Computed values

SrMn2ZrO6 in P4/mmm, No. 123, at 12 GPa
functional: GGA-PBEsol
average volume per atom: 9.9 Å³/atom